Simulation summary

Task: estimate the DFT (PBEsol) result for SrCa3FePtO8 in Amm2 (remark: doubtful: the cell and its end members may not have kept one structure).
Answer: ΔH_mix relative to Sr4FePtO8 (Cmmm) and Ca4FePtO8 (Cmmm) 8.003 meV atom⁻¹